Calculated properties

1. Ge₃H, two-dimensional structure, F substituted for the outermost H atoms: MS2 ionization energy 7.3 eV
2. CdZnSeTe (space group P3m1), (11-20) surface, 6.5 Å film: PBE ionization energy 5.6 eV
3. Sc₂GaN₃ (space group Cmc2₁, #36), (100) slab, d_slab = 10.7 Å: r2SCAN ionization energy 3.1 eV
4. CaFI (space group P6₃/mmc, #194), (112̄0) slab, d_slab = 5.5 Å: PBE ionization energy 5.9 eV